Computed values

At the r²SCAN level, KSnO(AsO4) in Pna21, orthorhombic shows a total magnetic moment per atom of 0.00 μB/atom.

According to G0W0 from r2SCAN (with r2SCAN's spin-orbit coupling added), ZnBeTe2 in Pna21, orthorhombic has a calculated min. direct gap (G0W0, incl. SOC) of 2.92 eV and a calculated G₀W₀+SOC gap difference E_g(direct) − E_g(fundamental) of 0.00 eV.

At the r²SCAN level, a (10-12)-oriented Ti2CrC3 surface in P63/mmc, hexagonal shows a workfunction of 4.83 eV.

According to r2SCAN+rVV10, MgHg2 in P63/mmc, hexagonal has a density of 10.73 g/cm3, an E_hull (compound itself excluded from the hull) of 52 meV per atom, a cohesive energy E_c of 1.21 eV per atom and an electronic DOS g(E_F) of 0.36 per eV per atom.